First-principles data

substitutional Cl on the Al sublattice at the NiAl(110)/bilayer graphene coincidence interface (one solute atom per 1.04 nm², matched at 9:20 surface cells, rotated by 30°, graphene strained by 0.8% and -1.2%) was studied in RPBE+D4 (remark: not checked against measurements; an idealized interface, with no sites tried inside the graphene; the solute relaxes over 1 Å off that site), where its segregation energy from a substitutional site in bulk NiAl (negative if bound) (most stable site) equals -3.24 eV.
Within RPBE, ruthenium substituted for nickel at the coincidence interface of NiAl(110) and oxygen-terminated alpha-quartz SiO$_{2}$(0001) (one solute atom per 1.74 nm², matched at 15:8 surface cells, rotated by 30°, SiO2 strained by 2.9% and 0.8%) (remark: not checked against measurements; an idealized interface, with no sites tried inside the SiO2; the partner has distorted) is found to have a segregation energy from a substitutional site in bulk NiAl (negative if bound) (most stable site) of -0.34 eV.